Simulation summary

formula & symmetry & functional & remark & bulk modulus [GPa] & experiment \\
\hline
NiPtPdMn & Pmmm, no. 47 & PET-OMat-S (machine-learned potential) & - & 155 & - \\
Mn$_{3}$MgSe$_{2}$Te$_{2}$ & P3m1, no. 156 & PET-OMat-S (machine-learned potential) & - & 42 & - \\
CaLaPTe & R3m & SG4 & - & 55 & - \\
Ag3PSe4 & Pmn21 & r²SCAN & - & 42 & - \\
BaSr$_{4}$O$_{5}$ & I4/m, no. 87 & MACE-MPA-0 (machine-learned potential) & - & 81 & - \\
In8P7As & Fmm2 & MACE-MPA-0+D3(BJ) (machine-learned potential) & - & 70 & - \\
HfZrO$_{4}$ (HZO) & Pm, no. 6 & PBEsol & - & 240 & - \\
AuSc$_{2}$S & Cmcm, no. 63 & PET-OMat-S (machine-learned potential) & - & 95 & - \\
Kr (krypton) & P6$_{3}$/mmc, no. 194 & HSE06+D3 & - & 2 & Kr (fcc, Fm-3m): bulk modulus 3.5 GPa (0 K, adiabatic) \\
SrCoSb & P63/mmc & SevenNet-0 (machine-learned potential) & - & 50 & - \\
LuLiH$_{4}$ & I4$_{1}$/a, no. 88 & PET-MAD-S 1.6 (machine-learned potential) & - & 54 & - \\
Pt$_{2}$SnS$_{3}$Se$_{3}$ & P3m1, no. 156 & r2SCAN+D3(BJ) & - & 45 & - \\
Pt$_{2}$Mg & Fd$\bar{3}$m, no. 227 & MACE-MPA-0 (machine-learned potential) & - & 150 & - \\
SnInCu & Fmm2, no. 42 & PET-OMAD-S (machine-learned potential) & - & 64 & - \\
Pt5PbGe & P4/mmm & LDA & - & 213 & - \\
InCu$_{2}$Gd$_{2}$ & P4/mbm, no. 127 & PBEsol & - & 76 & - \\
Pd$_{2}$Lu$_{2}$Li$_{2}$SiGe & R3m, no. 160 & PET-OMat-S (machine-learned potential) & - & 97 & - \\
Sn$_{4}$AgAuCuCo & Cm, no. 8 & PET-OMat-S (machine-learned potential) & - & 76 & - \\
CdLi$_{2}$SiSe$_{4}$ & I$\bar{4}$2m, no. 121 & SevenNet-0 (machine-learned potential) & - & 30 & - \\
Ag$_{2}$SiS$_{3}$ & Cmc2$_{1}$, no. 36 & PET-MAD-S 1.6 (machine-learned potential) & - & 51 & - \\
Ca$_{2}$SrN$_{2}$ & P$\bar{3}$m1, no. 164 & vdW-DF3-opt2 & - & 69 & - \\
AgPt$_{6}$Sc & P4/mmm, no. 123 & PBEsol & - & 232 & - \\
Ni$_{3}$Pd$_{3}$PtFe & Pmm2, no. 25 & SevenNet-0 (machine-learned potential) & - & 192 & - \\
Hf$_{2}$Cu$_{4}$Te$_{5}$S & Cm, no. 8 & MACE-MPA-0 (machine-learned potential) & - & 33 & - \\
NiRbCsC$_{2}$ & P$\bar{6}$m2, no. 187 & MACE-MPA-0 (machine-learned potential) & - & 28 & - \\
Al$_{7}$Pd$_{2}$Y$_{3}$ & R$\bar{3}$m, no. 166 & PET-MAD-S 1.6 (machine-learned potential) & - & 86 & - \\
Cs$_{2}$MnBr$_{4}$ (cesium tetrabromomanganate(II)) & I4/mmm, no. 139 & PBEsol & not the ground state & 18 & - \\
BeCP$_{2}$ & I$\bar{4}$2d, no. 122 & PET-OMat-S (machine-learned potential) & - & 37 & - \\
Y4SeS2 & R-3m & MACE-MPA-0 (machine-learned potential) & - & 69 & - \\
Cd3Zn2Se3Te2 & Cm & Stillinger-Weber (force field) & - & 56 & - \\
NiPt$_{2}$Ti$_{3}$Si$_{3}$ & Cc, no. 9 & SevenNet-l3i5 (machine-learned potential) & - & 169 & - \\
AgH$_{2}$OCl & Pmma, no. 51 & r²SCAN & - & 33 & - \\